Computed values

We ran r²SCAN+rVV10 on one O2 molecule on free-standing monolayer 1H-MoS2 with a vacancy of one Mo and three of its S neighbours (cut from the upper face) (remark: r2SCAN+rVV10 missed its lab check on the few such cases measured; the defect has reconstructed, with an atom moved to another site; one such state, which may not be the lowest) and found that its dissociative chemisorption energy relative to the free gas molecule is -4.07 eV.